DFT-PBEsol predicts that tellurium incorporated on the antimony sublattice (Te_Sb) (site 4 of 8) in ordered In₀.₃₇₅Al₀.₆₂₅Sb (space group Pm) (1 out of 16) (remark: doubtful) has a substitution energy of 0.32 eV.
PET-MAD-S 1.6 (machine-learned potential) predicts that nitrogen incorporated on the carbon sublattice (N_C) in cubic VC (1 out of 16) has a substitution energy of -1.23 eV.
PET-OMat-S+D3(BJ) (machine-learned potential) gives silicon incorporated on the gallium sublattice (Si_Ga) in ordered In₀.₅Ga₀.₂₅Al₀.₂₅Sb (space group Pmm2) (1 out of 4) a substitution energy of 1.01 eV.
MACE-MPA-0 (machine-learned potential) predicts that Zn substituting for Al (site 4 of 4) in TiTaAl4 (space group Amm2) (1 in 24) has a substitution energy of 0.31 eV.
r2SCAN+rVV10 gives antimony incorporated on the phosphorus sublattice (Sb_P) (site 2 of 3) in ordered Ta₀.₅Nb₀.₅Mo₂P₃ (space group Cm) (1 out of 12) (remark: doubtful: it includes the strain energy of another functional's geometry) a substitution energy of 2.65 eV.
DFT-PBE predicts that Mn substituting for Nb in TaNb2P3 (space group P-6m2) (1 in 8) has a substitution energy of 1.92 eV.
rVV10 gives antimony incorporated on the niobium sublattice (Sb_Nb) in NbWSe₄ (space group P6̄m2) (1 out of 4) a substitution energy of 3.73 eV.
PET-OMat-S (machine-learned potential) predicts that indium incorporated on the tin sublattice (In_Sn) in ordered Sn₀.₅Si₁.₅GeC (space group P3m1) (1 out of 4) has a substitution energy of 0.00 eV.
DFT-PBE predicts that Zr substituting for Ta in Ta3Sn (space group Pm-3n) (1 in 24) has a substitution energy of -0.09 eV.
PW91 gives arsenic incorporated on the silicon sublattice (As_Si) (site 6 of 7) in ordered Ge₀.₃Si₀.₇ (space group Cm) (1 out of 21) (remark: doubtful: it includes the strain energy of another functional's geometry) a substitution energy of 0.51 eV.
WC gives Te substituting for P (next to 4 In) in In4AlP5 (space group I-4) (1 in 15) (remark: doubtful: it includes the strain energy of another functional's geometry) a substitution energy of 0.99 eV.
DFT-PBE predicts that nitrogen incorporated on the oxygen sublattice (N_O) in Cu₂O (space group Cmme) (doped at 1 in 8, biaxially strained by +2.4% in the (110) plane) has a substitution energy of 2.48 eV.